Calculated properties

When orthorhombic dinickel silicide (-1.5% biaxial strain in the (100) plane) is calculated with HSE06, the DOS near EF (about ±0.4 eV) is 0.248 states/eV per atom and the mean in-plane stress (negative in compression) is -3.837 GPa.
When arsenic dioxide (space group Pmna) (at 4.5 GPa) is calculated with rev-vdW-DF2, the DOS near EF (about ±0.4 eV) is 0.036 states/eV per atom.
We ran PBEsol on Nb8Co4SnSb3 (space group Cm) (on the lattice of Hf8Co4SnSb3) and found that its DOS near EF (about ±0.4 eV) is 0.955 states/eV per atom, its spin polarization ratio near the Fermi energy is 3.17 % and its largest atomic spin magnetic moment is 0.670 μ_B.
We ran r2SCAN+SOC on TaTi3C3 (space group Cmcm) (+1.6% biaxial strain in the (010) plane) and found that its DOS near EF (about ±0.4 eV) is 0.365 states/eV per atom.
When BiAg8Ca2Sb (space group P-4m2) is calculated with HISS, the DOS near EF (about ±0.4 eV) is 0.304 states/eV per atom.
We ran r²SCAN on ordered Ta0.5Nb0.5Mo6 (space group R-3) (+0.75% biaxial strain in the (0001) plane) and found that its DOS near EF (about ±0.4 eV) is 0.519 states/eV per atom, its strain energy is 2.252 meV/atom and its mean in-plane stress (negative in compression) is 2.905 GPa.
When WTiTa2O8 (space group Cm) (on the lattice of WTiV2O8) is calculated with PBEsol, the DOS near EF (about ±0.4 eV) is 0.176 states/eV per atom.
When Ir2Ti4Si3Ge (space group Cm) is calculated with HSE06, the DOS near EF (about ±0.4 eV) is 0.308 states/eV per atom.
When Al5Cu6Ta (space group Cmmm) (+2.4% biaxial strain in the (001) plane, other dimensions held) is calculated with vdW-DF-cx, the DOS near EF (about ±0.4 eV) is 0.405 states/eV per atom.
We ran TM on Ni2Co4Nb5Ti (space group Imm2) (remark: doubtful: the cells may be in different spin or electronic states, so their differences needn't come from the stated change) and found that its DOS near EF (about ±0.4 eV) is 0.981 states/eV per atom.
When W3ReSe7Te (space group P3m1) is calculated with TASK, the DOS near EF (about ±0.4 eV) is 0.192 states/eV per atom.
We ran PBEsol on ordered PdSe0.875S0.125 (space group P1) (at 1.5 GPa) (remark: doubtful: the average over energy may be far from the value at the Fermi level itself, and can even change the other way) and found that its DOS near EF (about ±0.4 eV) is 0.356 states/eV per atom.